DFT results

| Compound | Space group | System | Method | Remark | Result |
|---|---|---|---|---|---|
| hydroxylated α-cristobalite SiO₂(101) (single silanols, 4.9 OH/nm²) | - | C atom (in C7H9Ru; bonded to 2 H and 2 C) of the adsorbed product of the step O-H* + Ru(EtCp)(dmpd) → O-Ru(EtCp)* + Hdmpd (dmpd = 2,4-dimethylpentadienyl), surface coverage 0.61 nm⁻² | PBEsol ΔSCF on r2SCAN+rVV10 geometries | not checked against measurements; the product may have lower forms | core-level C 1s binding-energy shift (relative to C bonded to 2 H and 2 C in gaseous Ru(EtCp)(dmpd)) 0.09 eV |
| bare Mo(110) surface | - | C atom (bonded to 2 N, and to 3 Mo of the surface) of intact adsorbed 1,3-dimethylimidazol-2-ylidene, surface coverage 0.89 nm⁻² | r2SCAN ΔSCF on r2SCAN+rVV10 geometries | not checked against measurements | core-level C 1s binding-energy shift (relative to C bonded to 2 N in gaseous IMe, after adding the adsorbate-free surface's work function) -0.64 eV; initial-state part of the C 1s shift (relative to C bonded to 2 N in gaseous IMe, after adding the adsorbate-free surface's work function) 2.66 eV; final-state (screening) part of the C 1s shift (relative to C bonded to 2 N in gaseous IMe, after adding the adsorbate-free surface's work function) -3.30 eV |
| Ru(0001) with one hcp-bound O atom per four top-layer Ru atoms (2×2 periodicity) | - | C atom (bonded to N and 2 C; 2.1 Å above the adsorbate-free surface's top heavy atom) of intact adsorbed benzotriazole, surface coverage 0.99 nm⁻² | PBEsol ΔSCF on r2SCAN+rVV10 geometries | not checked against measurements | core-level C 1s binding-energy shift (relative to C bonded to N and 2 C in gaseous benzotriazole, 1.38, 1.40 and 1.41 Å from its heavy neighbours, after adding the adsorbate-free surface's work function) -0.55 eV |
| bare (0001) surface of α-Al₂O₃ | - | C atom (bonded to 3 H and Si; C-Si 1.86 Å) of intact adsorbed SiMe3(OMe), surface coverage 0.73 nm⁻² | HSE06 ΔSCF on r2SCAN+rVV10 geometries | not checked against measurements; at best metastable, as a reacted form is lower | core-level C 1s binding-energy shift (relative to C bonded to 3 H and Si in gaseous SiMe3(OMe)) 0.37 eV |
| hydroxylated monoclinic HfO₂ (1̄11) facet with 2.3 terminal OH and 2.3 μ-OH groups per nm² | - | C atom (in C3H9Si; bonded to 3 H and Si; one of 3 alike) of the adsorbed product of the step O-H* + SiMe3(NMe2) → O-SiMe3* + HNMe2, surface coverage 0.76 nm⁻² | r2SCAN ΔSCF on r2SCAN+rVV10 geometries | not checked against measurements; the product may have lower forms | shift in carbon 1s binding energy from its value for C bonded to 3 H and one Si in N,N-dimethyltrimethylsilylamine vapour -0.40 eV; initial-state term of the carbon 1s core-level shift (CLS), taking carbon bonded to 3 H and Si in an isolated (CH₃)₃SiN(CH₃)₂ molecule as zero 0.56 eV; final-state contribution to the C 1s core-level shift relative to C bonded to 3 H and Si in gas-phase SiMe3(NMe2) -0.96 eV |
| Si(100)-(2×1) with the dangling bond of every dimer atom saturated by one H | - | C atom (in C13H17HfO; bonded to H, 2 C and Hf; one of 8 alike) of the adsorbed product of the step Si-H* + Hf(MeCp)2Me(OMe) → Si-Hf(MeCp)2(OMe)* + CH4, surface coverage 0.85 nm⁻² | PBEsol ΔSCF on r2SCAN+rVV10 geometries | not checked against measurements; the product may have lower forms | core-level C 1s binding-energy shift (relative to C bonded to H, 2 C and Hf in gaseous Hf(MeCp)2Me(OMe), 1.42, 1.42 and 2.50 Å from its heavy neighbours) -0.34 eV |
| β-Si3N4 | P63/m | C on Si's site, charge -2, atom: C with 3 N at 1.51 to 1.53 Å and 1 Si at 1.94 Å, part of the defect | r2SCAN ΔSCF | such values missed their lab check | C 1s binding energy minus that of carbon substituting for silicon in charge state 0 -4.53 eV; initial-state component of the C 1s XPS chemical shift, referenced to carbon substituting for silicon in the 0 charge state -4.50 eV; final-state relaxation contribution to the C 1s BE shift (reference: C on the Si sublattice at charge 0) -0.03 eV |
| clean (100)-oriented TiN surface | - | C atom (in C4F5; bonded to 2 C and F) of reacted hexafluorobutadiene (split into C4F5 (on Ti) and F (on Ti)), surface coverage 0.86 nm⁻² | PBEsol ΔSCF on r2SCAN+rVV10 geometries | not checked against measurements; other products may be lower | core-level C 1s binding-energy shift (relative to C bonded to 2 C and F in gaseous C4F6, after adding the adsorbate-free surface's work function) -3.97 eV |
| clean (101̄0)-oriented AlN surface | - | C atom (bonded to H and 2 C; one of 5 alike) of intact adsorbed MgCp2, surface coverage 1.08 nm⁻² | HSE06 ΔSCF on r2SCAN+rVV10 geometries | not checked against measurements; partly dissociated, with a bond stretched by over 18% | C 1s binding energy minus that of C bonded to H, 2 C and Mg in gaseous MgCp2 -0.46 eV |
| 4H-carborundum | - | complex of antisite silicon on the carbon sublattice and interstitial nitrogen, 4H polytype, charge +1, on the C site with 4 Si at 1.88 to 1.90 Å, atom: C with 5 Si at 1.95 to 2.10 Å, 2.1 Å from the defect | r2SCAN ΔSCF | such values missed their lab check | C 1s XPS chemical shift vs. the equivalent site in the defect-free crystal 1.62 eV; C 1s XPS chemical shift vs. the mean of all carbon sites in the defect-free crystal 1.59 eV; initial-state C 1s binding-energy shift with respect to the corresponding site in the pristine crystal 1.90 eV; final-state contribution to the C 1s core-level shift relative to the same site in the perfect crystal -0.28 eV |